Calculated properties

In experiments on BeSO4 (I-4), the density is 2.443 g/cm³ (tetragonal).
Q: What does r²SCAN give for α-BeSO4?
A: The ρ_calc is 2.50 g/cm3, the formation energy with respect to competing phases is -185 meV/atom and the atomization energy per atom is 5.00 eV per atom.

Q: What does r²SCAN give for Ca3SbN [Pm-3m]?
A: The ρ_calc is 3.74 g/cm3, the formation energy with respect to competing phases is -130 meV/atom and the atomization energy per atom is 4.02 eV per atom.

Task: estimate the optB86b-vdW result for KGeI3 [R-3].
Answer: ρ_calc 3.94 g/cm3

Task: estimate the r²SCAN result for Na2CdSiO4 [Pc].
Answer: ρ_calc 3.79 g/cm3, formation energy with respect to competing phases 6 meV/atom and atomization energy per atom 4.63 eV per atom

Q: What does PBE give for Ba2EuPt2 intermetallic [P-3m1]?
A: The ρ_calc is 7.19 g/cm3, the formation energy with respect to competing phases is 36 meV/atom, the atomization energy per atom is 4.09 eV per atom and the density of states at the Fermi level is 0.75 per eV per atom.

Q: What does r²SCAN give for the calcium copper silicide Ca2CuSi [Amm2]?
A: The ρ_calc is 2.96 g/cm3, the formation energy with respect to competing phases is 61 meV/atom, the atomization energy per atom is 3.54 eV per atom and the density of states at the Fermi level is 0.47 per eV per atom.

Q: What does r²SCAN+rVV10 give for the cesium ruthenium rhodium arsenide CsRu3RhAs4 [Pma2]?
A: The ρ_calc is 5.83 g/cm3, the atomization energy per atom is 4.67 eV per atom and the density of states at the Fermi level is 0.625 per eV per atom.

Task: estimate the PBE result for the lanthanum nickel arsenide LaNi2As2 [P4/nmm].
Answer: ρ_calc 7.80 g/cm3, formation energy with respect to competing phases -58 meV/atom, atomization energy per atom 4.81 eV per atom and density of states at the Fermi level 0.41 per eV per atom

Q: What does r²SCAN give for the molybdenum iridium silicide MoIrSi [Pnma]?
A: The ρ_calc is 12.35 g/cm3, the formation energy with respect to competing phases is -35 meV/atom, the atomization energy per atom is 6.37 eV per atom and the density of states at the Fermi level is 0.27 per eV per atom.

Q: What does r²SCAN give for UCoSb2 [I4/mmm]?
A: The ρ_calc is 10.06 g/cm3, the formation energy with respect to competing phases is 27 meV/atom, the atomization energy per atom is 4.25 eV per atom and the density of states at the Fermi level is 0.54 per eV per atom.

Q: What does r²SCAN+rVV10 give for LuAu2 intermetallic [I4/mmm] (no spin)?
A: The ρ_calc is 16.19 g/cm3, the atomization energy per atom is 4.99 eV per atom and the density of states at the Fermi level is 0.31 per eV per atom.

Q: What does PBE give for AcIr3In2 intermetallic [P6/mmm]?
A: The ρ_calc is 13.62 g/cm3, the formation energy with respect to competing phases is 76 meV/atom, the atomization energy per atom is 5.33 eV per atom and the density of states at the Fermi level is 0.73 per eV per atom.

Task: estimate the r²SCAN result for the praseodymium cadmium phosphide PrCd3P3 [P6_3/mmc].
Answer: ρ_calc 5.61 g/cm3 and formation energy with respect to competing phases -18 meV/atom

Task: estimate the r²SCAN result for the rubidium yttrium sulfide RbYS2 [R-3m].
Answer: ρ_calc 3.61 g/cm3, formation energy with respect to competing phases -200 meV/atom and atomization energy per atom 4.85 eV per atom

Q: What does r²SCAN give for CuPN2 [R-3m]?
A: The ρ_calc is 5.69 g/cm3, the formation energy with respect to competing phases is 163 meV/atom and the atomization energy per atom is 4.33 eV per atom.

Task: estimate the r²SCAN+rVV10 result for the lead bismuth oxide PbBi2O6 [P-31m].
Answer: ρ_calc 8.44 g/cm3, formation energy with respect to competing phases 89 meV/atom and atomization energy per atom 3.85 eV per atom

Task: estimate the r²SCAN+rVV10 result for β-CsBiS2.
Answer: ρ_calc 5.07 g/cm3, formation energy with respect to competing phases 30 meV/atom and atomization energy per atom 3.27 eV per atom

Q: What does r²SCAN give for PtGa intermetallic [P6_3/mmc]?
A: The ρ_calc is 13.04 g/cm3, the formation energy with respect to competing phases is -72 meV/atom, the atomization energy per atom is 4.97 eV per atom and the density of states at the Fermi level is 0.23 per eV per atom.

Q: What does r²SCAN+rVV10 give for Li3AlSe3 [P2221]?
A: The ρ_calc is 3.27 g/cm3, the formation energy with respect to competing phases is 27 meV/atom and the atomization energy per atom is 3.68 eV per atom.

Task: estimate the r²SCAN result for BiScO3 [R-3].
Answer: ρ_calc 6.20 g/cm3 and atomization energy per atom 5.47 eV per atom

Task: estimate the r²SCAN result for Hf8Cu16Si16H [Cm] (no spin).
Answer: ρ_calc 8.50 g/cm3, atomization energy per atom 4.99 eV per atom and density of states at the Fermi level 0.275 per eV per atom

Task: estimate the r²SCAN result for the zinc gallium arsenide ZnGa8As9 [I-4m2].
Answer: ρ_calc 5.28 g/cm3, formation energy with respect to competing phases 20 meV/atom, atomization energy per atom 3.19 eV per atom and density of states at the Fermi level 0.20 per eV per atom

Q: What does r²SCAN+rVV10 give for PtGeP [Pbca]?
A: The ρ_calc is 10.00 g/cm3, the formation energy with respect to competing phases is 56 meV/atom, the atomization energy per atom is 5.09 eV per atom and the density of states at the Fermi level is 0.01 per eV per atom.

Task: estimate the r²SCAN result for Ca5Sb3F [P6_3/mcm].
Answer: ρ_calc 4.09 g/cm3, formation energy with respect to competing phases 46 meV/atom and atomization energy per atom 3.80 eV per atom